Computed values

Formula & Symmetry & Method & Shear modulus [GPa] & Young's modulus [GPa] \\
\hline
Ni2Ru & C2/m, No. 12 & DFT (r2SCAN) & 116 & 300 \\
PdSnF6 & R-3, No. 148 & r²SCAN+rVV10 & 22 & 55 \\